{"compound": "Sr2Hf2S7 (strontium hafnium sulfide)", "space_group": "C2/m", "method": "r2SCAN+rVV10", "mass density [g/cm³]": 5.04, "formation energy ΔEcp relative to the most competing phases [meV per atom]": 187, "cohesive energy [eV atom⁻¹]": 5.27}
{"compound": "B2Cu3O6", "space_group": "P21/c", "method": "r2SCAN+U", "ΔHf [eV atom⁻¹]": -1.59}